DFT-PBEsol predicts that AlTa (010) (space group Cmmm) (19.0 Å thick) has a WF of 4.2 eV.